DFT results

O₂Ti₃ (Cmmm, No. 65)
functional: GGA-PBE
volume: 11.6 Å³ per atom

Cs₂CuF₆K (Fm-3m, No. 225)
functional: r2SCAN+rVV10
volume: 17.5 Å³ per atom